Calculated properties

Crystal  Symmetry  System  Theory  Remark  Electron effective mass [electron masses]
Ba3SnTi2O9  P4/mmm  -  mBJ  -  0.90
α-SnSe  -  +0.5% strain applied along the [100] axis  LAK  doubtful: the k-points may have missed a band edge, or a crossing of bands  0.22